Computed values

[HSE12s] orthorhombic Hf₃TeSe (Cmcm, orthorhombic): computed VBM–CBM gap = 0.00 eV
[PBEsol] orthorhombic CdPtSn₂O₆ (Cmmm, orthorhombic), +1.5% [001] uniaxial strain, lateral dimensions fixed: computed VBM–CBM gap = 0.00 eV